Calculations on He(i)^0 in tetragonal Ti3Ni4As4 (space group I-42m) (33-atom cell, from the pure elements) with OFR2 (remark: doubtful: it includes the strain energy of another functional's geometry) yield a formation energy of 0.87 eV.